Q: What does rev-vdW-DF2 give for tungsten carbide in Fm-3m, cubic?
A: The N(E) within ~0.2 eV of E_F is 0.537 states/eV per atom.

Q: What does SCAN give for ThGeSe in I4/mmm, tetragonal (uniaxial strain ∥ [100]: -2.4%)?
A: The N(E) within ~0.2 eV of E_F is 0.150 states/eV per atom.

Task: estimate the DFT (PBEsol) result for copper indium diselenide in R3m, rhombohedral (uniaxial strain ∥ [11-20]: -2%).
Answer: N(E) within ~0.2 eV of E_F 0.129 states/eV per atom, elastic strain energy 1.699 meV per atom and uniaxial stress (+ tensile, − compressive) -1.154 GPa

Q: What does rev-vdW-DF2 give for CrTaS2Se2 in P3m1, trigonal (-0.75% (0001) biaxial strain)?
A: The N(E) within ~0.2 eV of E_F is 0.491 states/eV per atom, the elastic strain energy is 1.595 meV per atom and the ⟨σ_∥⟩ (tension positive) is -1.728 GPa.

Task: estimate the DFT (PBE) result for ordered Ti0.5Zr0.5N in P4/mmm, tetragonal (at a pressure of 8 GPa).
Answer: N(E) within ~0.2 eV of E_F 0.408 states/eV per atom and mean Fermi speed 7.429 10⁵ m/s

Q: What does DFT (PBE) give for Ge3Sn2C3 in P3m1 (at 6 GPa)?
A: The N(E) within ~0.2 eV of E_F is 0.308 states/eV per atom.

Q: What does DFT (LDA) give for MnCd in Pm-3m, cubic (remark: not the ground state)?
A: The N(E) within ~0.2 eV of E_F is 0.993 states/eV per atom, the mean Fermi speed is 3.370 10⁵ m/s, the spin polarisation near the Fermi level is -63.56 % and the largest on-site spin moment is 3.627 μ_B.

Task: estimate the PW91 result for Ta2TiC3 in P-3m1, trigonal (cell parameters taken from Hf2TiC3).
Answer: N(E) within ~0.2 eV of E_F 0.346 states/eV per atom